First-principles data

| crystal | symmetry | theory | result |
|---|---|---|---|
| NiZnGe6N6 | Fm-3m | HSE06 | calculated smallest valence-to-conduction band gap at the same k-point 0.992 eV; directional harmonic mean hole mass ⟨1/mh*⟩⁻¹ 1.025 m_0 |
| IrAl₂ | Fm3̄m | LDA | average volume per atom 16.4 Å³ per atom |